{"formula": "reaction Ru(tmm)(CO)3* → Ru(tmm)(CO)2* + CO* on Al-terminated RuAl(100) precovered with 16.1 H per nm²", "case": "1.61 nm² cell, tmm: trimethylenemethane", "xc": "harmonic transition-state theory on RPBE//rev-vdW-DF2", "remark": "may be too fast, as any rise to the separated fragments isn't counted", "log10(kf/s⁻¹) at 200 °C": 7.8, "log10(kf/s⁻¹) at 300 °C": 8.5, "log10(kf/s⁻¹) at 400 °C": 9.1, "log10 of the reactive uptake coefficient at 300 °C, excluding site blocking by the layer": -8.1}
{"formula": "the reaction Rh(acac)(cod)* → Rh(cyclo[CH2CH2CHCHCH2CHCHCH])(acac)* + H* on Rh(211) precovered with 5.6 Al per nm²", "case": "1.78 nm² cell, acac: acetylacetonate, cod: 1,5-cyclooctadiene", "xc": "harmonic transition-state theory on rev-vdW-DF2", "remark": "this method missed its lab check on clean surfaces' barriers; it may split as it lands; may be too fast, as any rise to the separated fragments isn't counted", "log10(kf/s⁻¹) at 200 °C": 0.8, "log10(kf/s⁻¹) at 300 °C": 2.8, "log10(kf/s⁻¹) at 400 °C": 4.2}
{"formula": "the reaction Ni(iPr-dad)2* → Ni(CH3CH(CH3)NCHCHNC(CH3)CH3)(iPr-dad)* + H* on Al/Ni-terminated NiAl(110) precovered with 4.9 C2H5 per nm²", "case": "1.64 nm² cell, iPr-dad: 1,4-diisopropyl-1,4-diazabutadiene", "xc": "harmonic transition-state theory on r2SCAN+rVV10//rev-vdW-DF2", "remark": "the same calculation in rev-vdW-DF2 missed its lab check on clean surfaces' barriers; the barrier may be too high, as the path starts above the reactants' lowest state; may be too fast, as any rise to the separated fragments isn't counted", "log10(kf/s⁻¹) at 200 °C": 0.5, "log10(kf/s⁻¹) at 300 °C": 2.6, "log10(kf/s⁻¹) at 400 °C": 4.1, "log10 of the reactive uptake coefficient at 300 °C, excluding site blocking by the layer": -10.5}
{"formula": "reaction Al(N(CH3)2)* → Al* + N(CH3)2* on Al-terminated D023-ZrAl3(110)", "xc": "harmonic transition-state theory on optB88-vdW//rev-vdW-DF2", "remark": "the same calculation in rev-vdW-DF2 missed its lab check on barriers; the barrier may be too low, as DFT didn't follow the whole path", "log10(kf/s⁻¹) at 200 °C": 8.0, "log10(kf/s⁻¹) at 300 °C": 9.1, "log10(kf/s⁻¹) at 400 °C": 9.8, "log10 of the site-normalized backward rate constant in s⁻¹ at unit coverages, 300 °C": 3.8}
{"formula": "bond-breaking step Ir(CH2CHCH2)(CO)3* → Ir(CH2CHCH)(CO)3* + hydrogen adatom on iridium (211) with a preadsorbed NH density of 7.7 nm⁻²", "case": "lateral cell area: 1.82 nm²", "xc": "harmonic transition-state theory on r2SCAN+rVV10//rev-vdW-DF2", "remark": "the same calculation in rev-vdW-DF2 missed its lab check on clean surfaces' barriers; an adsorbed state may be short-lived; it may split as it lands; the barrier may be far too high, as the path may not begin at the reactant's lowest pose; the barrier may be far too high, as the top wasn't joined to the reactant; no saddle, as the path falls straight to the products; may be too fast, as any rise to the separated fragments isn't counted; further bonds break past the saddle", "log10(kf/s⁻¹) at 200 °C": 2.8, "log10(kf/s⁻¹) at 300 °C": 4.6, "log10(kf/s⁻¹) at 400 °C": 5.9}
{"formula": "the reaction HfI4* + H* → HfI3* + HI* on Hf/N-terminated HfN(100)", "xc": "harmonic transition-state theory on rev-vdW-DF2", "remark": "this method missed its lab check on barriers; freeing the products takes more than this barrier; a reactant or product has no intact minimum", "base-10 logarithm of the per-site forward rate constant in s⁻¹ at 200 °C and unit coverages": -14.4, "base-10 logarithm of the per-site forward rate constant in s⁻¹ at 300 °C and unit coverages": -9.5, "base-10 logarithm of the per-site forward rate constant in s⁻¹ at 400 °C and unit coverages": -6.1}
{"formula": "reaction Ru(C2H5)Cp(CO)2* + O* → Ru(cyclo[CCHCHCHCH])(C2H5)(CO)2* + OH* on Ru(10-11)", "xc": "harmonic transition-state theory on r2SCAN+rVV10//rev-vdW-DF2", "remark": "the same calculation in rev-vdW-DF2 missed its lab check on barriers", "base-10 logarithm of the per-site forward rate constant in s⁻¹ at 200 °C and unit coverages": 4.2, "base-10 logarithm of the per-site forward rate constant in s⁻¹ at 300 °C and unit coverages": 5.8, "base-10 logarithm of the per-site forward rate constant in s⁻¹ at 400 °C and unit coverages": 7.0}
{"formula": "bond cleavage in Ti(CH3)Cl3* giving Ti(CH2)Cl3* + H* on Si-terminated C54-TiSi2(111) after preadsorption of 10.3 Cl atoms nm⁻²", "case": "lateral cell area: 1.36 nm²", "xc": "harmonic transition-state theory on RPBE//rev-vdW-DF2", "remark": "the surface itself rearranges; the layer rearranges into a lower form than its reference; it may split as it lands; the layer has a lower arrangement that the search missed; counts from the reactant's rearranged layer; the top may be too high, as its layer is in a higher form than the reactant's; may include a further rebuilding of the surface; may be too fast, as any rise to the separated fragments isn't counted; the reactant is unbound in this method, so this means little", "log10(kf/s⁻¹) at 200 °C": -15.0, "log10(kf/s⁻¹) at 300 °C": -10.4, "log10(kf/s⁻¹) at 400 °C": -7.2}
{"formula": "bond-breaking step CH3CH2I* → CH2CH2I* + hydrogen adatom on molybdenum (110) with a preadsorbed (CH3)3CN density of 2.9 nm⁻²", "case": "lateral cell area: 1.75 nm²", "xc": "harmonic transition-state theory on r2SCAN+rVV10//rev-vdW-DF2", "remark": "the same calculation in rev-vdW-DF2 missed its lab check on clean surfaces' barriers; the barrier may be too high, as the path starts above the reactants' lowest state; the path may rise further; only an estimate, as no saddle converged; further bonds break past the saddle", "log10(kf/s⁻¹) at 200 °C": 4.5, "log10(kf/s⁻¹) at 300 °C": 5.8, "log10(kf/s⁻¹) at 400 °C": 6.7}
{"formula": "reaction Co(acac)3* → Co(CH3C(O)CC(CH3)O)(acac)2* + H* on Co/Si-terminated CoSi2(110)", "case": "acac: acetylacetonate", "xc": "harmonic transition-state theory on RPBE//rev-vdW-DF2", "remark": "the reactant is unbound in this method, so this means little", "log10(kf/s⁻¹) at 200 °C": 4.2, "log10(kf/s⁻¹) at 300 °C": 5.8, "log10(kf/s⁻¹) at 400 °C": 6.9}
{"formula": "reaction Hf(cyclo[C(CH2)CHCHCHCH])(MeCp)* → Hf(MeCp)* + cyclo[C(CH2)CHCHCHCH]* on Si-terminated HfSi(210) (axes b < c < a)", "xc": "harmonic transition-state theory on r2SCAN+rVV10//rev-vdW-DF2", "remark": "the same calculation in rev-vdW-DF2 missed its lab check on barriers; an adsorbate's ring lies on the surface, and has nearly left its metal", "log10(kf/s⁻¹) at 200 °C": 3.2, "log10(kf/s⁻¹) at 300 °C": 5.1, "log10(kf/s⁻¹) at 400 °C": 6.3}
{"formula": "CH2N* → CH2* + N* on Si/Ti-terminated Ti5Si3(0001)", "xc": "harmonic transition-state theory on optB88-vdW//rev-vdW-DF2", "remark": "the same calculation in rev-vdW-DF2 missed its lab check on barriers; the program warned about an electronic state", "log10(kf/s⁻¹) at 200 °C": 3.3, "log10(kf/s⁻¹) at 300 °C": 5.0, "log10(kf/s⁻¹) at 400 °C": 6.3}